1. monoclinic platinum silicide Pt3Si (C2/m), substitutional silver on the platinum site (site 2 of 3), 1 out of 24: HSE06 DOS within ~0.4 eV of EF 0.207 states/eV per atom
2. ScTiCu4Al2 (I41/amd), (110) surface, 8.6 Å film: PBEsol DOS within ~0.2 eV of EF 0.572 states/eV per atom
3. monoclinic intermetallic Ba3AgAu3In2 (Cm): r2SCAN DOS within ~0.4 eV of EF 0.616 states/eV per atom, energy relative to the composition-weighted average of Ba3Au4In2 and Ba3Ag4In2 in their C2/m forms -2.295 meV/atom
4. TaPd2Cu (I4/mmm), (100) surface, 3.8 Å film: rev-vdW-DF2 DOS within ~0.2 eV of EF 1.312 states/eV per atom
5. tetragonal copper cadmium indium oxide CuCd6InO8 (P-42m): HSE06 DOS within ~0.4 eV of EF 0.098 states/eV per atom, DOS spin polarization near EF -32.47 %, largest atomic spin magnetic moment 0.749 μB
6. monoclinic ordered CsNa0.5Li1.5As (Pm), neutral lithium vacancy defect (next to 3 As, 1 Li and 2 Na), pure-element reservoirs, 32-atom supercell: PET-OMat-S (machine-learned potential) ΔEf 0.84 eV
7. TiTa5Pt2 (P-4m2): HSE12s volume 16.9 Å³/atom
8. rhombohedral intermetallic Mg2Pd3Sn2(11-20) surface (R3m), 11.2 Å thick: PET-OMat-S (machine-learned potential) E_surf 0.84 J/m2
9. Ge3Si5 (P-4m2): DD-RSH-CAM theoretical maximum gap around the Fermi energy 0.940 eV, theoretical HOMO-LUMO energy gap ΔEHL 0.940 eV
10. tetragonal intermetallic MgPtIn(100) surface (I4mm), 13.9 Å thick: PBEsol DOS within ~0.2 eV of EF 0.278 states/eV per atom
11. tetragonal tantalum vanadium carbide Ta4VC5 (I4/mmm): GAM DOS within ~0.4 eV of EF 0.424 states/eV per atom
12. rhombohedral intermetallic Au2CuSn (R3m): PET-MAD-S 1.6 (machine-learned potential) single-crystal elastic constant C44 9.13 GPa, Poisson's ratio (Voigt–Reuss–Hill average) 0.444
13. triclinic potassium silver titanium sulfide K2Ag2TiS4 (P1): r2SCAN+rVV10 (remark: doubtful: it includes the strain energy of another functional's geometry) formation energy -1.07 eV atom⁻¹
14. triclinic chromium tin sulfide CrSnS2 (P-1), substitutional nitrogen on the sulfur site, 1 out of 16: HSE06 (remark: doubtful: the result may owe much to the strain of another method's geometry) DOS within ~0.4 eV of EF 0.165 states/eV per atom, total magnetic moment per cell 0.021 μB, largest atomic spin magnetic moment 2.604 μB
15. trigonal intermetallic CaMgPd2Ga2 (P-3m1): r2SCAN+SOC (remark: doubtful) DOS within ~0.4 eV of EF 0.416 states/eV per atom
16. Ti2AlC MAX phase (P63/mmc), Au substituting for Ti, 1 in 16: LDA DOS within ~0.4 eV of EF 0.498 states/eV per atom
17. SrTaIr2Al (I-4m2), Zn substituting for Al, 1 in 5: rMS-RPBEl DOS within ~0.4 eV of EF 0.668 states/eV per atom
18. orthorhombic intermetallic Zr3Ga5(100) surface (Cmcm), 8.8 Å thick: HSE06 theoretical energy gap 0.00 eV
19. orthorhombic strontium zinc oxide SrZnO2(100) surface (Pnma), 8.7 Å thick: HSE03 ionization energy 5.78 eV
20. orthorhombic intermetallic Pd6AuZn2(010) surface (Fmmm), 10.9 Å thick: HSEsol DOS within ~0.2 eV of EF 0.353 states/eV per atom
21. monoclinic Lu3YbO4Cl4 (Pm): rev-vdW-DF2 average bond length from Yb to its 4 closest atoms 2.214 Å, average bond length from Lu to its 4 closest atoms 2.221 Å
22. cubic intermetallic Ta15Ru (Pm-3m), neutral tantalum vacancy defect (site 1 of 4), Ru-rich environment, 32 atoms per supercell: HSE06 (remark: doubtful: it includes the strain energy of another functional's geometry) ΔEf 3.71 eV
23. orthorhombic cesium zinc silicide Cs2ZnSi (Cmcm): PBEsol transverse wave speed cT in a polycrystalline solid 1.024 km/s, Debye temperature ΘD from the average sound velocity 104.0 K
24. monoclinic intermetallic CoCu2In3 (C2/m): HSE06 volume 16.0 Å³/atom
25. tetragonal intermetallic Mg2PtSn(110) surface (P4/mmm), 6.6 Å thick: r2SCAN E_surf 0.92 J/m2
26. chalcopyrite SnZnAs2, substitutional silicon on the zinc site, 1 out of 10: SevenNet-l3i5 (machine-learned potential) substitution energy 0.66 eV
27. tetragonal ordered ZrSn0.5Si0.5Te (P-4m2), substitutional tantalum on the zirconium site, 1 out of 8: r2SCAN substitution energy 2.37 eV
28. trigonal Mg6Ca3Sb2PAs3 (P31m): HSE06 formation energy -0.98 eV atom⁻¹
29. LaPd3RhHg (R3m): PBEsol formation energy -0.53 eV atom⁻¹
30. trigonal intermetallic Ti3Ta2NbRu6 (P-3m1): r2SCAN lattice parameter a 4.401 Å, c-axis lattice parameter 10.79 Å
31. Y2Te3 (Fddd), (001) surface, 12.9 Å film: PBEsol ionization energy 4.93 eV
32. Y4Sc4CdIn23 (I4/mmm): HSE06 DOS within ~0.4 eV of EF 0.371 states/eV per atom